With HSE06 hybrid DFT, we obtain for a Si dangling bond with back-bonds to two Si and one Ge near the interface between SiO2 and Si0.5Ge0.5(001) pseudomorphic to Si (0.8 Å into the Si0.5Ge0.5 from interface 2, total charge 0, reaction: Si-H + HF → Si-F + H2) (remark: one path at one site in one model; the reactants have a lower arrangement; not checked against measurements) an energy of the initial state relative to the neutral passivated site alone and HF in the gas of 0.16 eV.